Computed values

formula	case	method	remark	result
hydroxylated wurtzite ZnO(0001), with 5.6 bridging OH per nm²	surface O atom (bonded to Zn, and to In of the adsorbate; 0.7 Å above the adsorbate-free surface's top heavy atom) beside the adsorbed product of the step O-H* + In(NMe2)3 → O-In(NMe2)2* + HNMe2, coverage 0.92 per nm²	r2SCAN ΔSCF on r2SCAN+rVV10 geometries	its lab check passed, but had no case like this; the slab has an unscreened polarization field; the product may have lower forms	ΔBE_final(O 1s) vs. substrate peak -0.07 eV
SiO2/4H-SiC(1-100)	O atom (bonded to 3 Si at 1.72 to 1.84 Å; 4.8 Å from the defect's centre; 5.9 Å into the amorphous SiO2 from the other interface) at an O vacancy (charge +2; 4.6 Å into the amorphous SiO2 from the interface) in a stack	PBEsol ΔSCF on HSE06 geometries	atoms' shifts narrowly missed their lab check; one small model of the interface; atoms move off their sites	core-hole screening contribution to the O 1s shift with respect to the same atom in the absence of the defect -0.41 eV